First-principles data

When the ligand transfer F* + Ga(CH3)3 → CH3* + GaF(CH3)2, which hands CH3 to a top Hf atom (originally bonded to 5 F and 1 O) on am-HfO$_{2}$ with 6.7 F per nm² of surface (1.19 nm² cell) is calculated with RPBE//r2SCAN+rVV10 (remark: not checked against measurements; one patch of a glass that a learned potential made; the surface is metastable, as it has a lower form), the energy of the most stable bound configuration located relative to reactants at infinite separation is -0.12 eV and the energy of the separated products relative to the most strongly bound state found is 1.09 eV.
We ran rev-vdW-DF2//r2SCAN+rVV10 on the ligand transfer F* + HBr → Br* + HF, which hands Br to a top Hf atom (originally bonded to 6 F) on HfF$_{4}$ surface with (100) orientation (1.52 nm² cell) (remark: not checked against measurements) and found that its energy of the most stable bound configuration located relative to reactants at infinite separation is -0.52 eV and its energy of the separated products relative to the most strongly bound state found is 0.80 eV.
When the ligand transfer F* + BCl3 → Cl* + BFCl2, which hands Cl to a top Al atom (originally bonded to 3 N and 3 F) on AlN(0001), with three F for every four top Al atoms (1.33 nm² cell) is calculated with RPBE//r2SCAN+rVV10 (remark: not checked against measurements; the polar slab has an unscreened field), the energy of the most stable bound configuration located relative to reactants at infinite separation is -1.16 eV and the energy of the separated products relative to the most strongly bound state found is 0.80 eV.